cubic potassium hexachlorotellurate in Fm-3m, no. 225 by r2SCAN and r2SCAN+rVV10 (remark: has imaginary modes) → electronic permittivity 3.33, refractive index 1.82, birefringence 0.000, reflectance below the gap 0.085, electronic polarisability 26.4 Å³ per formula unit, highest polar longitudinal frequency 311 cm-1
LiSr2CoN2 in P42/mnm by hybrid DFT (HSE06) → electronic permittivity 5.71, refractive index 2.39, birefringence 0.081, reflectance below the gap 0.168, electronic polarisability 15.5 Å³ per formula unit
Li2CoW2O8 in P-1, no. 2 by r2SCAN+U and HSE06 → electronic permittivity 4.21, ionic permittivity 9.77, refractive index 2.05, birefringence 0.113, reflectance below the gap 0.119, electronic polarisability 16.8 Å³ per formula unit
AgScSnS3 in Cmcm, no. 63 by hybrid DFT (HSE06) → electronic permittivity 8.80, refractive index 2.97, birefringence 0.040, reflectance below the gap 0.246, electronic polarisability 23.3 Å³ per formula unit
Na2Mn2S3 in C2/c, no. 15 by hybrid DFT (HSE06) → electronic permittivity 4.20, refractive index 2.05, birefringence 0.108, reflectance below the gap 0.118, electronic polarisability 18.2 Å³ per formula unit
B3AsO6 in C2, no. 5 by hybrid DFT (HSE06) → electronic permittivity 2.97, refractive index 1.72, birefringence 0.222, reflectance below the gap 0.071, electronic polarisability 10.2 Å³ per formula unit
Y6IrO12 in R-3, no. 148 by hybrid DFT (HSE06) → electronic permittivity 4.57, refractive index 2.14, birefringence 0.068, reflectance below the gap 0.132, electronic polarisability 33.2 Å³ per formula unit
Cs2AgVS4 in Fddd, no. 70 by hybrid DFT (HSE06) → electronic permittivity 3.99, refractive index 2.00, birefringence 0.292, reflectance below the gap 0.111, electronic polarisability 28.9 Å³ per formula unit
BaIrO4 in P-1, no. 2 by hybrid DFT (HSE06) → electronic permittivity 4.33, refractive index 2.08, birefringence 0.547, reflectance below the gap 0.123, electronic polarisability 12.4 Å³ per formula unit
MFM-300(V(IV)) (C16H6O10V2) by r2SCAN+U+rVV10 and HSE06 (remark: has imaginary modes) → electronic permittivity 2.47, refractive index 1.57, birefringence 0.362, reflectance below the gap 0.049, electronic polarisability 52.5 Å³ per formula unit, highest polar longitudinal frequency 3206 cm-1
MgIn2TiO6 in R3, no. 146 by DFT (r2SCAN) → electronic permittivity 4.54, ionic permittivity 12.5, refractive index 2.13, birefringence 0.087, reflectance below the gap 0.131, electronic polarisability 14.7 Å³ per formula unit
Na3MoO4F in Pnma by DFT (r2SCAN) → electronic permittivity 2.42, ionic permittivity 3.27, refractive index 1.56, birefringence 0.011, reflectance below the gap 0.047, electronic polarisability 10.2 Å³ per formula unit